{"compound": "adatom of S on the S face on free-standing monolayer MoSSe (Janus 2H)", "method": "rev-vdW-DF2", "favored charge state with the Fermi energy at the gap centre [e]": 0.00}
{"compound": "wurtzite Al₀.₆₇Sc₀.₃₃N with Ca on 8.33% of the cation sites and O on 8.33% of the anion sites", "system": "fully relaxed Al₂₈Sc₁₆Ca₄N₄₄O₄ supercell, one special quasi-random structure", "method": "LDA", "piezoelectrically stiffened longitudinal sound velocity along the c axis [km s⁻¹]": 8.33}
{"compound": "Zr2Rh", "space_group": "I4/mcm", "system": "r2SCAN structure", "method": "r2SCAN + spin-orbit coupling + Boltzmann transport with a constant relaxation time", "remark": "the same calculation in r2SCAN missed its lab check on Hall coefficients for a constant mean free path; the lattice has imaginary phonons at 295 K in one or more functionals", "ordinary RH at 295 K (H ∥ a, low-field limit, negative if electron-like) [×10⁻¹⁰ m³/C]": 1.68, "ordinary Hall coefficient R0 in the low-field limit (T = 295 K, H ∥ c, negative for electrons) [×10⁻¹⁰ m³/C]": -2.58, "ordinary RH at 295 K (low-field limit, directional average, negative if electron-like) [×10⁻¹⁰ m³/C]": 0.261}
{"compound": "β-ZrF₄ (-111) surface", "system": "ligand transfer F* + Hacac → acac* + HF, which hands acac to a top Zr atom (originally bonded to 6 F), in-plane supercell area: 1.80 nm2", "method": "r2SCAN+rVV10", "remark": "this method missed its lab check on barriers; a higher saddle may lie on the way; the barrier may be largely the molecule's release from another site", "activation energy from the adsorbed state [eV]": 0.98, "energy of the transition state relative to the isolated reactants [eV]": -0.59, "Ea,rev (from the adsorbed products) [eV]": 0.06, "overall barrier including desorption (largest rise from any state to a later one) [eV]": 1.17}
{"compound": "gas-phase dissociation SnMeBr2 → SnMeBr + Br", "method": "B2GP-PLYP-D3(BJ)//ωB97X-D3(BJ)", "remark": "not checked against measurements", "bond dissociation energy D_0 [eV]": 1.97}
{"compound": "polar orthorhombic (Pca21) ZrO2 with Ce on 9.38% of the cation sites", "system": "stress-free, one quasi-random Zr29Ce3O64 cell", "method": "r2SCAN+rVV10", "remark": "not checked against measurements", "bulk modulus (Voigt–Reuss–Hill average) [GPa]": 209, "VRH shear modulus [GPa]": 102}
{"compound": "clean Ru(0001)", "system": "Cl atom (in ClSi; bonded to Si) of reacted Si2Cl6 (split into ClSi (on Ru), 3 × Cl (on Ru) and Cl2Si (on Ru)), adsorbed at an areal density of 0.99/nm²", "method": "RPBE ΔSCF on r2SCAN+rVV10 geometries", "remark": "its lab check passed, but had no case like this; other products may be lower", "Cl 2p3/2 binding energy (referenced to the Fermi level, calibrated to one measured line) [eV]": 199.27}
{"compound": "product complex of the gas-phase protolysis Ru(C2H5)Cp(CO)2 + HCl → Ru(C2H5)Cl(CO)2 + CpH", "system": "singlet state", "method": "PBE0-D3(BJ)//ωB97X-D3(BJ)", "remark": "not checked against measurements", "H_rel (298 K, separated reactants as zero) [kJ/mol]": 16.2}